Computed values

With r²SCAN+rVV10, we obtain for the band of the Ge-H stretch of GeH bonded to Ge and two Si (one mode per cell) at the reacting site after the step SiH4(g) → SiH3* + H* (at the two atoms of one dimer (bare Ge and bare Ge)) on otherwise H-covered Si(001)-2×1 (2.4 nm² cell) (remark: the product may have lower forms) an average bond length for the stretching mode of 1.541 Å and a longitudinal interatomic force constant (Cartesian IFC) of the bond of 15.0 eV/Å².